DFT results

With HSE06-D3(BJ)//r2SCAN+rVV10, we obtain for the etch step (*Si)2(*SiH)SiH + H2(g) → (*Si)2SiH2 + *SiH2 (H2 breaking the Si-Si dimer bond) on Si(100)-(2×1), with one H on each dimer atom (1.18 nm² cell) (remark: not checked against measurements) a ΔE_ads before reaction (negative if bound) of -0.06 eV and a reaction energy relative to the separated reactants of -0.23 eV. Calculations on the reaction Ge-H* + Hf(NMe2)4 → Ge-NMe2* + HfH(NMe2)3 (ligand's swap with surface hydrogen) on H-terminated Ge(100)-(2×1) with one H per dimer atom (A = 1.28 nm² per surface cell) with r2SCAN+rVV10 (remark: not checked against measurements) yield an adsorption energy of the reactant before it reacts (negative values mean binding) of -0.69 eV, an E_rxn (separated products vs. separated reactants) of 0.89 eV, a reaction energy ΔE, separated reactants → separated products, at the most favorable site found of 0.81 eV, a reaction energy from separated reactants to adsorbed products, before desorption of 0.08 eV and a ΔE_des of the gaseous product of 0.82 eV. With HSE06-D3(BJ)//r2SCAN+rVV10 with a ωB97M-V cluster correction, we obtain for the reaction O-TaCl4* + ZnEt2 → O-TaEtCl3* + ZnEtCl (ligand swap with a co-reactant; following O-H* + TaCl5 → O-TaCl4* + HCl; the grafted Ta is bonded to one O and one OH of the surface) on OH-terminated α-cristobalite SiO2(101), 4.9 single SiOH/nm² (A = 1.63 nm² per surface cell) (remark: not checked against measurements) an adsorption energy of the reactant before it reacts (negative values mean binding) of -0.71 eV, an E_rxn (separated products vs. separated reactants) of -0.25 eV, a reaction energy from separated reactants to adsorbed products, before desorption of -1.08 eV and a ΔE_des of the gaseous product of 0.83 eV. Calculations on the etch step (*Si)2Ge(OH)2 + H2O(g) → (*Si)Ge(OH)3 + *SiH (H2O breaking the Ge-Si back bond; once the site has reacted with 1 H2O) on Si0.5Ge0.5(100)-(2×1), with one H on each dimer atom (at the Ge that starts bonded to O at 1.79, O at 1.80, Si at 2.40 and Si at 2.41 Å, whose 2.41 Å bond breaks, 1.22 nm² cell) with RPBE//r2SCAN+rVV10 (remark: not checked against measurements; one random arrangement of the alloy) yield a ΔE_ads prior to reaction (< 0 when bound) of -0.20 eV and a product energy relative to the separated reactants of 0.41 eV. Calculations on the etch step (*N)2(*NH)Si(NH2) + HF(g) → (*N)2(*NH)SiF + NH3(g) (HF replacing NH2) on β-Si3N4(0001) with 6.0 NH2 and 6.0 NH per nm² (1.50 nm² cell) with r2SCAN+rVV10 (remark: not checked against measurements) yield a ΔE_ads before reaction (negative if bound) of -0.80 eV, a reaction energy at infinite separation of both reactants and products of -1.04 eV, a reaction energy from the separated reactants to the adsorbed products, before desorption of -1.35 eV and an energy change on desorption of the gaseous product of 0.31 eV. With RPBE//r2SCAN+rVV10, we obtain for the etch step *HfF2 + *O + HF(g) → *HfF2-F + *O-H (HF splitting its H-F bond; once the site has reacted with 2 HF) on clean (-111)-oriented slab of monoclinic HfO2 (surface area of 1.31 nm² per cell) (remark: not checked against measurements) a ΔE_ads before reaction (negative if bound) of -0.75 eV. Calculations on the reaction Mg(C5H5)2(g) + NH2* → NH(MgC5H5)* + C5H6(g) (exchange with a surface group; the two bonds swap partners) at a surface Ga atom on GaN(0001) surface with spectator H adatoms away from the reaction site (fractional H surface coverage 0.75, Ga-H at a neighbouring site, slab supercell with 1.05 nm² surface area per side) with HSE06-D3(BJ)//r2SCAN+rVV10 (remark: not checked against measurements; the surface rearranged as it relaxed) yield an adsorption energy of the reactant before it reacts (negative values mean binding) of -1.62 eV, an E_rxn (separated products vs. separated reactants) of 0.06 eV, a reaction energy from separated reactants to adsorbed products, before desorption of -0.54 eV and a ΔE_des of the gaseous product of 0.60 eV.